According to DD-PBE0, hexagonal SiO2 [P6_322] has a calculated energy gap of 10.44 eV. Experiment gives SiO2 (amorphous, fused silica) a band gap of 9.0 eV (298 K).
According to PET-OMat-S (machine-learned potential), cubic MnRuNiAl [F-43m] has an E_form of -0.37 eV atom⁻¹.